{"compound": "La3BN3", "space_group": "P4/mmm", "system": "(101) surface", "method": "DFT-PBEsol", "surface energy per unit area [J/m²]": 1.25}
{"compound": "(0001)-oriented Ti3SnN2 surface", "space_group": "P63/mmc, No. 194", "method": "DFT-r2SCAN", "surface energy per unit area [J/m²]": 1.47}
{"compound": "LiHg2InS4", "space_group": "I-4", "system": "(100) surface", "method": "DFT-r2SCAN", "surface energy per unit area [J/m²]": 0.59}
{"compound": "(110)-oriented Cu5GaSi2Se8 surface", "space_group": "P1, No. 1", "method": "DFT-r2SCAN", "surface energy per unit area [J/m²]": 0.31}
{"compound": "(021)-oriented Hf3GeSi5 surface", "space_group": "F222, No. 22", "method": "DFT-r2SCAN", "surface energy per unit area [J/m²]": 1.71}
{"compound": "(100)-oriented KTl5In6Se12 surface", "space_group": "P4/nbm, No. 125", "method": "r²SCAN+rVV10", "surface energy per unit area [J/m²]": 0.33}
{"compound": "MgAuTe2", "space_group": "P-3m1", "system": "(01-11) surface", "method": "r²SCAN+rVV10", "remark": "perhaps lowered by a distortion", "surface energy per unit area [J/m²]": 0.27}
{"compound": "(33-1)-oriented Ag3PbZn2O6 surface", "space_group": "C2/m, No. 12", "method": "DFT-r2SCAN", "surface energy per unit area [J/m²]": 0.86}
{"compound": "(001)-oriented NaAgGa2O4 surface", "space_group": "P21, No. 4", "method": "DFT-r2SCAN", "surface energy per unit area [J/m²]": 1.09}
{"compound": "MoSi2-type Au2Al", "space_group": "I4/mmm", "system": "(110) surface", "method": "DFT-r2SCAN", "surface energy per unit area [J/m²]": 0.77}
{"compound": "NiAl2O", "space_group": "I-4m2", "system": "(001) surface, no spin", "method": "DFT-r2SCAN", "surface energy per unit area [J/m²]": 0.07}
{"compound": "(01-18)-oriented BeSnO3 surface", "space_group": "R-3c, No. 167", "method": "DFT-r2SCAN", "surface energy per unit area [J/m²]": 1.62}
{"compound": "(20-1)-oriented TiTaN3 surface", "space_group": "C2/m, No. 12", "method": "r²SCAN+rVV10", "surface energy per unit area [J/m²]": 1.04}
{"compound": "(40-1)-oriented tantalum diarsenide surface", "space_group": "C2/m, No. 12", "method": "DFT-r2SCAN", "remark": "perhaps lowered by a distortion", "surface energy per unit area [J/m²]": 1.43}
{"compound": "(100)-oriented Mn5Co6Si surface", "space_group": "Immm, No. 71", "method": "DFT-r2SCAN", "surface energy per unit area [J/m²]": 2.44}
{"compound": "(101)-oriented Zr3O3N2 surface", "space_group": "C2, No. 5", "method": "DFT-r2SCAN", "surface energy per unit area [J/m²]": 1.12}
{"compound": "(21-31)-oriented Fe3CoSi4 surface", "space_group": "R3, No. 146", "method": "DFT-r2SCAN", "surface energy per unit area [J/m²]": 2.30}
{"compound": "(3-1-21)-oriented Ti4Ru3 surface", "space_group": "R-3, No. 148", "method": "DFT-r2SCAN", "surface energy per unit area [J/m²]": 2.69}
{"compound": "(001)-oriented NaPd3Ge2 surface", "space_group": "Imma, No. 74", "method": "DFT-r2SCAN", "surface energy per unit area [J/m²]": 1.12}
{"compound": "(11-2)-oriented Mn9Pd10Ge8 surface", "space_group": "Cm, No. 8", "method": "DFT-r2SCAN", "surface energy per unit area [J/m²]": 1.20}
{"compound": "CaTa2O6", "space_group": "Pnma", "system": "(010) surface", "method": "DFT-r2SCAN", "surface energy per unit area [J/m²]": 1.10}
{"compound": "(210)-oriented AgGaOS surface", "space_group": "P21/c, No. 14", "method": "DFT-r2SCAN", "remark": "perhaps lowered by a distortion", "surface energy per unit area [J/m²]": 0.37}
{"compound": "(101)-oriented Bi5Ti2Ta15Nb2O54 surface", "space_group": "P1, No. 1", "method": "DFT-r2SCAN", "surface energy per unit area [J/m²]": 1.02}
{"compound": "(010)-oriented Ag8Mg16Ga7SnPS31 surface", "space_group": "Cm, No. 8", "method": "DFT-r2SCAN", "remark": "may be polar", "surface energy per unit area [J/m²]": 0.60}
{"compound": "(10-11)-oriented Ba2Cu2Te surface", "space_group": "R-3m, No. 166", "method": "DFT-PBEsol", "surface energy per unit area [J/m²]": 0.58}
{"compound": "(100)-oriented ordered InAs0.25P0.75 surface", "space_group": "Pmn21, No. 31", "method": "r²SCAN+rVV10", "surface energy per unit area [J/m²]": 0.73}
{"compound": "(10-13)-oriented Mg2Ti3O8 surface", "space_group": "P63mc, No. 186", "method": "DFT-r2SCAN", "surface energy per unit area [J/m²]": 1.13}
{"compound": "(112)-oriented LaPt2Au3 surface", "space_group": "Imm2, No. 44", "method": "DFT (LDA)", "surface energy per unit area [J/m²]": 1.55}
{"compound": "(110)-oriented ordered Ga0.5Al0.5F3 surface", "space_group": "Fm-3m, No. 225", "method": "DFT-r2SCAN", "surface energy per unit area [J/m²]": 0.93}
{"compound": "(100)-oriented HfFeSi2 surface", "space_group": "Pbam, No. 55", "method": "DFT-r2SCAN", "surface energy per unit area [J/m²]": 2.05}
{"compound": "(112)-oriented Zn2Ge3O8 surface", "space_group": "Cc, No. 9", "method": "DFT-r2SCAN", "surface energy per unit area [J/m²]": 1.21}
{"compound": "(0001)-oriented CsCu5O3 surface", "space_group": "R-3m, No. 166", "method": "r²SCAN+U+rVV10", "surface energy per unit area [J/m²]": 0.38}